According to r2SCAN, La(OH)$_2$Br [P2$_1$/m, #11] has an electronic permittivity by r2SCAN of 3.63.
At the r2SCAN+rVV10 level, TlOCl [Aem2, #39] shows a volume of 22.7 Å³ per atom.
According to the free ion's multiplets, UNi5 [F-43m] has a free f ion's effective moment at 300 K of 3.7 μB.
At the r2SCAN+rVV10 level, CuFeS2 [I-42d] shows an energy of formation of -0.53 eV per atom. In experiments on CuFeS2 (I-42d), the formation enthalpy is -45.5 kcal/mol (298 K).
At the r2SCAN level, GaAs doped to 10^16 cm⁻³ with cadmium and grown at 850 °C with the anion chemical potential a fraction 0.35 of the way from the anion-poor to the anion-rich limit shows a log10 of the holes per cm³ of 16.06, a log10 of the solubility per cm³ of 19.52 and a supersaturation of -1.11 eV.
At the r2SCAN level, LiAlSi$_2$N$_4$ [I$\bar{4}$, #82] shows a density of 3.16 g/cm³, an energy above competing phases of 35 meV/atom and a cohesive energy of 5.57 eV/atom.
At the r2SCAN level, Li$_{11}$Ir$_7$Pt$_4$Ga$_{22}$ [R$\bar{3}$m, #166] shows a density of 10.03 g/cm³, an energy above competing phases of 58 meV/atom, a cohesive energy of 3.99 eV/atom and a states at Fermi level of 0.30 per eV per atom.
According to r2SCAN+rVV10, Tl$_3$BiTeS$_2$ [P2$_1$2$_1$2$_1$, #19] has a volume of 30.3 Å³ per atom.
At the r2SCAN level, Ti$_3$Nb$_2$Sn$_3$ [P6$_3$/mcm, #193] shows a density of 7.22 g/cm³, an energy above competing phases of 64 meV/atom, a cohesive energy of 4.87 eV/atom and a states at Fermi level of 0.75 per eV per atom.
According to r2SCAN+rVV10, Ta$_3$BSe [Cmcm, #63] has a volume of 15.9 Å³ per atom.
According to r2SCAN, hexagonal WC [P-6m2] has an energy of formation of -0.17 eV per atom. Measurements on WC (P-6m2) find a formation enthalpy of -38.1 kJ/mol (hexagonal, 298 K, error above 10%).
At the LDA against the same mixture level, YZr$_3$N$_5$ [Cm, #8] (compare: mixture) shows an energy in LDA above the mixture of its competing phases of 58 meV per atom.
At the HSE06 level, NaScSe$_2$ [R$\bar{3}$m, #166] shows a calculated band gap of 2.17 eV.
At the r2SCAN level, CaNi$_2$Ge$_2$ [I4/mmm, #139] shows a density of 6.15 g/cm³, a cohesive energy of 4.39 eV/atom and a states at Fermi level of 0.585 per eV per atom.
At the RPBE level, +1% strained Cu(111) at 3000 Pa and 300 °C shows a lowest exchange energy with the second layer of 0.00 eV and a barrier of O + H of 1.06 eV.
According to r2SCAN, AcTh$_3$N$_5$ [R3m, #160] has a volume of 18.0 Å³ per atom.